Simulation summary

Task: estimate the HSE06 ΔSCF on r2SCAN+rVV10 geometries result for an O atom (in C3H6O; bonded to C, and to Si of the surface) of reacted acetone (turned into C4H9O (with CH3 from the slab, on Si)) on a-SiO₂ carrying 2.1 trimethylsilyloxy groups and 2.1 OH per square nanometre (coverage 0.69 × 10¹⁴ cm⁻²) (remark: its lab check passed, but had no case like this; one small patch, and a learned potential made the glass; the surface is metastable, as it has a lower form; other products may be lower).
Answer: O 1s core-level binding energy (CLBE, from the surface's pre-adsorption vacuum level, aligned to one measured peak) 536.42 eV and O 1s binding energy shift relative to the substrate peak -1.12 eV